Computed values

zinc-blende BAs, Er on B's site by DD-RSH-CAM => distance from the Er atom to its nearest neighbour, As (charge +2) 2.48 Å, displacement of the Er atom from the lattice site (charge +2) 0.93 Å, distance from the Er atom to its nearest neighbour, As (charge +1) 2.51 Å, displacement of the Er atom from the lattice site (charge +1) 0.90 Å, distance from the Er atom to its nearest neighbour, As (charge 0) 2.45 Å, displacement of the Er atom from the lattice site (charge 0) 1.08 Å
cubic Al1 As8 Ga7 in F-43m, #216, Er_Ga, ordered alloy, 24g site, 4 As neighbours at a mean 2.46 Å by HSE06 hybrid DFT => distance from the Er atom to its nearest neighbour, As (charge 0) 2.70 Å, displacement of the Er atom from the lattice site (charge 0) 0.11 Å